tetragonal intermetallic SrNiSn3 (I4mm) by DFT-r2SCAN -> interband ε2 (0.5 eV) 62, interband ε2 (0.75 eV) 48, interband ε2 (1 eV) 28, interband ε2 (1.25 eV) 22, interband ε2 (1.5 eV) 29, interband ε2 (2 eV) 26